Simulation summary

LAK on r²SCAN geometries gives an In atom (bonded to 5 O; to 4 O without the defect; 3.97 Å from the defect) at an O vacancy holding one H (charge +1; as H on metal; the missing O was bonded to 2 In and 1 Zn; nearest metals In at 2.0 Å, Zn at 2.1 Å, In at 2.2 Å, In at 3.1 Å and Zn at 3.7 Å) in amorphous In-Zn-O with In:Zn = 1:1 (remark: such values missed their lab check, which had only other elements; a learned potential made the glass) a nuclear quadrupole interaction constant C_Q(¹¹⁵In) of -291 MHz.
LAK on r²SCAN geometries gives an In atom (bonded to 6 O; 3.68 Å from the defect) at an O vacancy holding one H (charge +1; as H on metal; the missing O was bonded to 2 In and 2 Zn; nearest metals Zn at 1.8 Å, In at 2.2 Å, In at 2.4 Å, Zn at 2.6 Å and Zn at 3.0 Å) in amorphous In-Zn-O with In:Zn = 1:3 (remark: such values missed their lab check, which had only other elements; a learned potential made the glass) a nuclear quadrupole interaction constant C_Q(¹¹⁵In) of 112 MHz.
HSE06 on r²SCAN geometries gives an In atom (bonded to 5 O; to 6 O without the defect; 3.78 Å from the defect) at an O vacancy (charge +2; the missing O was bonded to 2 In and 1 Zn; nearest metals In at 2.0 Å, In at 2.1 Å, Zn at 2.3 Å, Ga at 3.1 Å and Zn at 3.2 Å) in InGaZnO4 in a low-density amorphous state at 5.24 g/cm³ (remark: such values missed their lab check, which had only other elements; a learned potential made the glass; includes a lasting rearrangement of the glass) a nuclear quadrupole interaction constant C_Q(¹¹⁵In) of -153 MHz.
r2SCAN gives an In atom (neighbours O at 2.06, 2.12, 2.15, 2.17 and 2.23 Å; nearest metal In at 3.16 Å; 3.5 Å from the defect) at interstitial H (charge +1; as a hydroxyl; nearest metals In at 2.6 Å, In at 2.6 Å, In at 2.7 Å, In at 3.2 Å and In at 3.5 Å) in amorphous In-Ga-Zn oxide (In:Ga:Zn = 4:1:1) (remark: such values missed their lab check, which had only other elements; a learned potential made the glass; the structure isn't a minimum in HSE06) a nuclear quadrupole interaction constant C_Q(¹¹⁵In) of 313 MHz and a η (EFG) of 0.39.
HSE06 on r²SCAN geometries gives an In atom (bonded to 6 O; 3.48 Å from the defect) at an O vacancy (charge +2; the missing O was bonded to 3 In and 1 Zn; nearest metals Zn at 2.1 Å, In at 2.2 Å, In at 2.8 Å, In at 2.9 Å and Ga at 3.1 Å) in amorphous indium gallium zinc oxide with an atomic ratio of In:Ga:Zn = 2:1:1 (remark: such values missed their lab check, which had only other elements; a learned potential made the glass; includes a lasting rearrangement of the glass) a nuclear quadrupole interaction constant C_Q(¹¹⁵In) of -156 MHz.
r²SCAN with semicore states predicts that an In atom (bonded to 5 O at 2.03 to 2.45 Å) in amorphous In2O3 (pristine, quenched model 2) (remark: such values missed their lab check, which had only other elements; a learned potential made the glass) has a nuclear quadrupole interaction constant C_Q(¹¹⁵In) of -205 MHz.
HSE06 on r²SCAN geometries predicts that an In atom (bonded to 6 O; 3.84 Å from the defect) at an O vacancy holding one H (charge -1; as H on metal; the missing O was bonded to 4 In; nearest metals In at 1.7 Å, In at 1.9 Å, In at 2.2 Å, In at 3.1 Å and In at 3.7 Å) in amorphous indium gallium zinc oxide with an atomic ratio of In:Ga:Zn = 10:1:1 (remark: such values missed their lab check, which had only other elements; a learned potential made the glass; it may ionize in a larger cell; metals trap two of the electrons, and in HSE06 such forms are almost never as stable as charge +1) has a nuclear quadrupole interaction constant C_Q(¹¹⁵In) of -145 MHz.
LAK on r²SCAN geometries predicts that an In atom (bonded to 6 O; 3.81 Å from the defect) at an O vacancy (charge 0; the missing O was bonded to 3 In; nearest metals In at 1.9 Å, In at 1.9 Å, In at 2.0 Å, Ga at 3.5 Å and In at 3.8 Å) in amorphous indium gallium zinc oxide with an atomic ratio of In:Ga:Zn = 3:1:1 (remark: such values missed their lab check, which had only other elements; a learned potential made the glass) has a nuclear quadrupole interaction constant C_Q(¹¹⁵In) of -138 MHz.
r2SCAN gives an In atom (bonded to 5 O and 1 H; to 5 O without the defect; 2.30 Å from the defect) at interstitial H (charge -1; as H on metal; nearest metals Zn at 1.6 Å, In at 2.3 Å, In at 2.6 Å, Ga at 3.4 Å and In at 3.6 Å) in amorphous indium gallium zinc oxide with an atomic ratio of In:Ga:Zn = 2:2:1 (remark: such values missed their lab check, which had only other elements; a learned potential made the glass; usually not the lowest form at this charge) a nuclear quadrupole interaction constant C_Q(¹¹⁵In) of -205 MHz and a η (EFG) of 0.65.
HSE06 on r²SCAN geometries gives an In atom (bonded to 5 O; 3.95 Å from the defect) at an O vacancy (charge +2; the missing O was bonded to 1 In, 1 Ga and 1 Zn; nearest metals Zn at 2.2 Å, In at 2.2 Å, Ga at 2.3 Å, Zn at 3.3 Å and In at 3.4 Å) in amorphous indium gallium zinc oxide with an atomic ratio of In:Ga:Zn = 4:2:3 (remark: such values missed their lab check, which had only other elements; a learned potential made the glass) a nuclear quadrupole interaction constant C_Q(¹¹⁵In) of -210 MHz.
LAK on r²SCAN geometries predicts that an In atom (bonded to 5 O; to 6 O without the defect; 1.98 Å from the defect) at an O vacancy (charge 0; the missing O was bonded to 1 In, 1 Ga and 1 Zn; nearest metals Ga at 1.6 Å, Zn at 1.6 Å, In at 2.0 Å, In at 3.5 Å and Ga at 3.6 Å) in amorphous indium gallium zinc oxide with an atomic ratio of In:Ga:Zn = 2:1:2 (remark: such values missed their lab check, which had only other elements; a learned potential made the glass; the sign means little, as η is near 1) has a nuclear quadrupole interaction constant C_Q(¹¹⁵In) of 172 MHz.
HSE06 on r²SCAN geometries gives an In atom (bonded to 5 O; to 6 O without the defect; 3.92 Å from the defect) at an O vacancy (charge +2; the missing O was bonded to 1 In and 2 Ga; nearest metals In at 2.1 Å, Ga at 2.2 Å, Ga at 2.3 Å, Ga at 2.7 Å and Ga at 3.2 Å) in amorphous In-Ga-O with In:Ga = 1:1 (remark: such values missed their lab check, which had only other elements; a learned potential made the glass; includes a lasting rearrangement of the glass) a nuclear quadrupole interaction constant C_Q(¹¹⁵In) of -224 MHz.